First-principles data

Compound & Functional & Result \\
\hline
oxygen adlayer on a Sc(0001) slab strained by -4% & HSE06 (free layers: 2, layers: 4, vacuum ang: 18) & O adsorption energy at 1/4 ML coverage -6.69 eV; change in work function at a coverage of 1/4 monolayer -0.09 eV \\
a Σ13(510) grain boundary in Cu, second form, with S for its tight atom & PET-MAD (a learned potential) & segregation energy normalized by the number of defects -1.33 eV; specific grain-boundary energy 0.383 J m⁻²; excess volume V$_{ex}$ 0.700 Å \\